DFT results

## MnTiCl6 (R-3), +2.25% shear strain between [11-20] and [0001]
HLE17 results
net moment: 0.62 μB per atom

## LaCoO₃ (Imma, orthorhombic)
optB86b-vdW results
density of states within about 0.2 eV of the Fermi level: 0.386 states/eV per atom
largest spin moment on one atom: 0.000 μB

## RuNiAl₂ (P4/mmm, tetragonal)
DFT-PBEsol results
elastic constant C13: 125.8 GPa
elastic constant C33: 336.0 GPa
elastic constant C44: 116.1 GPa
Poisson's ratio (Hill average): 0.262
longitudinal speed of sound in a polycrystal: 6.896 km/s
transverse speed of sound in a polycrystal: 3.919 km/s

## cubic Laves phase ScCo₂
PBEsol+SOC results
density of states within about 0.2 eV of the Fermi level: 1.302 states/eV per atom
largest spin moment on one atom: 0.779 μB
largest orbital moment on one atom, in size: 0.051 μB